C18H21O6P (P1) by r²SCAN+rVV10 → elastic stiffness C24 -0.8 GPa, elastic stiffness C25 -0.4 GPa, elastic stiffness C26 -2.5 GPa, elastic stiffness C34 -2.5 GPa, elastic stiffness C35 -0.1 GPa, elastic stiffness C36 0.0 GPa
InGa3N4 (P-43m) by r2SCAN meta-GGA → elastic stiffness C11 251 GPa, elastic stiffness C12 143 GPa, elastic stiffness C44 131 GPa
Hg3CdS4 (mercury cadmium sulfide) (I-42m) by r²SCAN+rVV10 → energy spacing of the two uppermost valence bands 0.00 eV
Zr3InS (zirconium indium sulfide) (C2/m) by r2SCAN meta-GGA → Zr 4d PDOS per atom integrated over occupied states 3.1, zirconium 4d band centre (filled states only, Fermi level at zero) -1.89 eV, In 5s PDOS per atom integrated over occupied states 1.1, indium 5s band centre (filled states only, Fermi level at zero) -6.11 eV, In 5p PDOS per atom integrated over occupied states 2.4, indium 5p band centre (filled states only, Fermi level at zero) -2.38 eV
Mg6Cu6Zn intermetallic (P6/mmm) by r2SCAN meta-GGA → ħω_p 6.38 eV, √⟨v_F²⟩ 8.97 ×10⁵ m/s, interconnect figure of merit ρλ 11.3 ×10⁻¹⁶ Ω m², minimum unscreened plasma frequency 6.14 eV, Drude plasma energy (maximum over directions) 6.84 eV, figure of merit ρλ along the optimal transport axis 10.6 ×10⁻¹⁶ Ω m²
Y3Cu7Zn2 (R-3m) by r2SCAN meta-GGA → first-neighbor distance r(Cu–Zn) 2.51 Å, first-neighbor distance r(Cu–Cu) 2.56 Å, first-neighbor distance r(Y–Cu) 2.98 Å, first-neighbor distance r(Y–Zn) 3.00 Å
Pd12Sn3Sb (palladium tin antimonide) (P4/mmm) by r2SCAN meta-GGA → density of states at the Fermi energy including spin-orbit interaction 0.22 per eV per atom
sarcopside-type Fe3(PO4)2 by r²SCAN+U → energy above the convex hull 0.0 meV per atom, theoretical density 3.91 g/cm^3 [measured: density = 3.94 g/cm³ (sarcopside, calculated from X-ray cell)]
SrLaMnSnO6 (P1) by r²SCAN+U → Curie temperature TC 23 K, mean-field critical temperature 31 K, paramagnetic Curie temperature θp 30 K, spin-wave bandwidth 6.9 meV, spin-wave exchange stiffness D 19 meV Å², exchange stiffness constant Aex 0.24 pJ/m
C10H9CuN2O8 (P-1) by r²SCAN+rVV10 → first-neighbor distance r(H–O) 0.97 Å, first-neighbor distance r(N–H) 1.03 Å, first-neighbor distance r(H–C) 1.08 Å, first-neighbor distance r(C–O) 1.22 Å, first-neighbor distance r(N–C) 1.33 Å, first-neighbor distance r(C–C) 1.38 Å
La2AuGaTe5 (lanthanum gold gallium telluride) (Cmc2_1) by r²SCAN+rVV10 → mean atoms-in-molecules (AIM) charge on La 1.72 e, mean atoms-in-molecules (AIM) charge on Au -0.47 e, mean atoms-in-molecules (AIM) charge on Ga 0.69 e, mean atoms-in-molecules (AIM) charge on Te -0.73 e
WRh2Pt2 intermetallic (C2/m) by r2SCAN meta-GGA → electronic DOS at the Fermi energy 1.07 per eV per atom